Simulation summary

In2 N5 Sc2 Y1 (Immm, orthorhombic) (+0.8% equibiaxial strain in (001)) was studied in HSEsol, where its theoretical direct gap Eg,dir equals 1.974 eV.
Lu2 O4 Zn1 (I4/mmm, tetragonal) was studied in PET-MAD-S 1.6 (machine-learned potential), where its average volume per atom equals 12 A^3/atom.